Calculated properties

| formula | symmetry | case | functional | computed VBM–CBM gap [eV] |
|---|---|---|---|---|
| ordered InTe$_{0.5}$Se$_{0.5}$ | P$\bar{3}$m1, No. 164 | - | HSE06+D3(BJ) | 0.92 |
| HfSrB2C2 | P-3m1 | - | DFT (r2SCAN) | 0.00 |
| HfSn2S4Se2 | C2/m | sheet, 2 layers | HSE06+D3(BJ) | 1.28 |
| Ag$_3$Al(11$\bar{2}$0) surface | P$\bar{6}$m2, No. 187 | 7.2 Å film | hybrid DFT (HSE06) | 0.00 |
| CdZn2S3 | R3m | (11-20) surface, 3.9 Å film | HISS | 4.17 |
| BaSrO2 | P4/mmm | - | hybrid DFT (HSE06) | 3.57 |
| NaMg2AlS4 | I-42m | (100) surface, 6.0 Å film | hybrid DFT (HSE06) | 2.94 |
| Ba$_2$NiF$_6$ | - | (0001) slab, about 9 Å thick (on the ordered crystal's own axes), with Sr for the outermost Ba | DFT (PBEsol) | 1.71 |
| YTi2Rh3 | P4/mmm | - | DFT (r2SCAN) | 0.00 |
| Sc$_5$CuZn$_4$(101) surface | P4/mmm, No. 123 | 9.6 Å film | DFT (r2SCAN) | 0.00 |
| Ba$_4$PdCuZn$_2$(11$\bar{2}$0) surface | P$\bar{6}$m2, No. 187 | 11.2 Å film | DFT (PBEsol) | 0.00 |
| Al$_2$GaP$_3$ | C2/m, No. 12 | - | hybrid DFT (HSE06) | 0.00 |